Computed values

When IrO2 deposited on AlP(001) is calculated with r2SCAN with HSE06 band edges (remark: this method failed a lab check: a barrier's change between two contacts on one III–V crystal; this method failed a lab check: a barrier's change between two nitrides or other such compounds on Si or Ge), the E_c − E_F at the interface is 1.35 eV and the E_F − E_v at the interface is 0.90 eV.